crystal	symmetry	theory	remark	result
tetragonal SnTi2Hf	P4/mmm	DFT (r2SCAN)	-	Neel temperature 227 K; mean field temperature 298 K; slowest magnon speed 24 km/s
tetragonal PdFe2Nb8Sb4	I-42m	DFT (r2SCAN)	With all its spins parallel, the crystal lies 13 meV per spin above this order in r2SCAN, which is far less than in the model. So its spins don't follow the model, and none of these values can be relied on	Neel temperature 283 K; mean field temperature 354 K; Curie Weiss temperature -181 K; magnon bandwidth 91 meV; fastest magnon speed 38 km/s